First-principles data

According to PBEsol ΔSCF on r2SCAN+rVV10 geometries, a Sn atom (in Br3Sn; bonded to 3 Br, and to 2 O of the surface) of the adsorbed product of the step O-H* + SnBr4 → O-SnBr3* + HBr on hydroxylated wurtzite ZnO(0001) (5.6 bridging OH/nm²) (0.92 nm⁻² coverage) (remark: its lab check passed, but had no case like this; the slab has an unscreened polarization field; the slab's own field lowers the top's lines by roughly 0.2 eV against the substrate's; its calibration, in a metal, may not carry over; the product may have lower forms; less sure, as electrons probably drifted into a level that the hole pulls down) has an E_B(Sn 3d5/2) (adsorbate-free surface E_vac = 0, calibrated to one experimental line) of 489.98 eV.
At the PBEsol ΔSCF on r2SCAN+rVV10 geometries level, a Sn atom (bonded to 4 N, and to O of the surface) of intact adsorbed Sn(NMe2)4 on hydroxylated monoclinic ZrO2(-111), with 4.5 bridging OH per nm² (coverage 0.75 per nm²) (remark: its lab check passed, but had no case like this; its calibration, in a metal, may not carry over; a bond of the surface opens) shows an E_B(Sn 3d5/2) (adsorbate-free surface E_vac = 0, calibrated to one experimental line) of 490.78 eV.
According to r2SCAN ΔSCF on r2SCAN+rVV10 geometries, a Sn atom (in C6H18SbSi2Sn; bonded to Sb, and to O of the surface) of the adsorbed product of the step O-SnCl* + Sb(SiMe3)3 → O-Sn(Sb(SiMe3)2)* + SiMe3Cl (earlier: SnCl2 binds at O-H and loses Cl as HCl) on (101)-oriented α-cristobalite SiO2 with a single-silanol surface concentration of 4.9 × 10¹⁴ cm⁻² (0.61 nm⁻² coverage) (remark: its lab check passed, but had no case like this; its calibration, in a metal, may not carry over; the product may have lower forms; less sure, as electrons probably drifted into a level that the hole pulls down) has an E_B(Sn 3d5/2) (adsorbate-free surface E_vac = 0, calibrated to one experimental line) of 491.68 eV.
According to PBEsol ΔSCF on HSE06 geometries, an added Sn atom (bonded to 6 O at 1.92 to 2.28 Å; 2.3 Å into the amorphous InGa3Zn2O8 from the interface) at Sn on Ga's site with added H (charge +2; 2.3 Å into the amorphous InGa3Zn2O8 from the interface) in a stack of amorphous HfO2 film on amorphous InGa3Zn2O8 (remark: atoms' shifts narrowly missed their lab check; one small model of the interface; includes a wider rearrangement of the stack; atoms move off their sites) has a Sn 3d5/2 core-level binding energy referenced to the a-InGa3Zn2O8 VBM (calibrated against one experimental line) of 485.02 eV.
According to HSE06 ΔSCF on r2SCAN+rVV10 geometries, a Sn atom (in C5H14NOSn; bonded to O, C and N, and to 2 O of the surface) of the adsorbed product of the step O-Sn(iPr)(NMe2)2* + H2O → O-Sn(iPr)(NMe2)(OH)* + HNMe2 (earlier: Sn(iPr)(NMe2)3 binds at O-H and loses NMe2 as HNMe2) on amorphous InGaZnO4 with a surface OH density of 6.9 nm⁻² (0.86 nm⁻² coverage) (remark: its lab check passed, but had no case like this; one small patch, and a learned potential made the glass; the surface is metastable, as it has a lower form; its calibration, in a metal, may not carry over; the product may have lower forms) has an E_B(Sn 3d5/2) (adsorbate-free surface E_vac = 0, calibrated to one experimental line) of 491.27 eV.